Simulation summary

We ran r2SCAN+rVV10 on Na2SrOsCl8 (P2/m, No. 10) and found that its effective electron mass at 6° to the [10−1] direction is 24 m_0.

When Li3InRh2O6 (C2/m, No. 12) is calculated with r²SCAN, the effective electron mass at 16° to the [101] direction is 1.2 m_0, the conduction-band effective mass along b is 1.3 m_0 and the effective electron mass at 14° to the [10−1] direction is 3.0 m_0.

When BaAg2Te2 (I4/mmm) is calculated with r2SCAN+rVV10, the m_n* parallel to the (001) plane is 0.25 m_0 and the c-axis electron effective mass is 0.90 m_0.

When CsLi2P (R-3m, No. 166) is calculated with r2SCAN+rVV10, the m_n* parallel to the (001) plane is 0.40 m_0 and the c-axis electron effective mass is 0.22 m_0.